Calculated properties

La$_{2}$Mg$_{4}$NiAg [Amm2]; DFT-r2SCAN; electronic density of states at the Fermi level N(E$_{F}$): 0.49 per eV per atom